According to ωB97M-V//r2SCAN+rVV10, GaEt3 adsorbed on β-Si3N4(0001) with 6.0 F and 6.0 NH per nm² (0.67 intact molecules per nm²) (remark: not checked against measurements) has an adsorbate binding energy E_b (more negative = stronger binding) of -0.81 eV.
According to ωB97X-D3(BJ), gaseous Rh(cod)⁺ (singlet, cation of: (1,5-cyclooctadiene)rhodium) has a ZPE correction of 5.034 eV.
According to r2SCAN+rVV10, the surface formed by adsorbing HBr on bare InP(110) at an areal density of 4.1 nm⁻² (1.47 nm² surface cell) has a q_P from Bader analysis before modification, averaged over surface P that will bond to 1 added H of -0.83 e, a mean net atomic charge (Bader) after modification, surface P with 1 added H neighbours of -0.14 e, a starting mean length of the surviving P–In back bonds at surface P to which 1 added H will be bonded of 2.528 Å and an avg. P-In back bond length, modified surface, intact bonds, surface P with 1 added H of 2.545 Å.
According to r2SCAN on HSE06 geometries, V(C)–P(Si) in 4H-silicon carbide (P6₃mc) (4H polytype, charge 0, spin 1/2, on the quasi-cubic site of C and the quasi-cubic site of Si, about Cs symmetry, nucleus: C with 4 Si at 1.87 to 1.89 Å, 1.89 Å from the atom with the most spin, mean of 2 alike) has an integrated spin magnetization in the atom's Voronoi volume of 0.037 electrons.
At the B2GP-PLYP-D3(BJ)//ωB97X-D3(BJ) level, gaseous AsMe2(NHMe) (name: dimethyl(methylamino)arsine) (remark: not checked against measurements) shows a vertical ionization energy of 8.61 eV and an adiabatic IE of 7.49 eV.
At the HISS level, Ca on Ga's site next to a vacancy of N in wurtzite GaN (P63mc) (net spin 0 μB at charge +2 and 1 μB at charge +1) (remark: from an extrapolated curve; such barriers missed their lab check, and real ones can be far lower) shows a ΔE_b for electron capture, q = +2 (classical, from potential energy curves along the configuration coordinate) of 0.95 eV.
At the RPBE level, V(Co)–Zr(Co) in fluorite-type cobalt disilicide (Fm3̄m) (at the lowest point of the migration energy curve) (remark: a rival form or path lies close; not checked against measurements) shows a V_rel of 12.3 Å³.
At the PBE0-D3(BJ)//ωB97X-D3(BJ) level, the gas-phase ion-pair formation e⁻ + CF3CF=CHF → CF3CFCF⁺ (rearranged) + H⁻ + e⁻ (parent molecule: (Z)-1,2,3,3,3-pentafluoropropene) (remark: not checked against measurements) shows a thermochemical threshold at 0 K of 11.51 eV.
According to CCSD(T)//ωB97X-D3(BJ), the gas-phase dissociative ionization e⁻ + SiH(OMe) → Si(OMe)⁺ + H + 2 e⁻ (remark: not checked against measurements) has a thermochemical threshold at 0 K of 9.39 eV.
At the r2SCAN+rVV10//rev-vdW-DF2 level, SiHOH adsorbed on Mo(111) (remark: the same calculation in rev-vdW-DF2 missed its lab check) shows an energy of formation from H₂O(g), SiH₄(g) and H₂(g) of -3.34 eV.
At the ωB97X-D3(BJ) level, gaseous Mg(CF3)Cl (name: chloro(trifluoromethyl)magnesium) shows a ZPE correction of 0.386 eV, a lowest harmonic vibrational frequency of 63 cm^-1 and a highest harmonic frequency of 1172 cm^-1.
According to r²SCAN, Cd on Ir's site at the top of the slip by 1/6[11-2] on (111) in Ir (Fm-3m) has a Bader charge of Cd at the site nearest the fault plane of 0.61 e, a nearest-neighbour distance of Cd at the site closest to the fault plane of 2.725 Å, a Bader charge of Cd far from the fault of 0.62 e, a shortest interatomic distance to Cd at a site far from the fault of 2.761 Å and a defect relaxation volume away from the fault, in the bulk-like region of 3.9 Å³.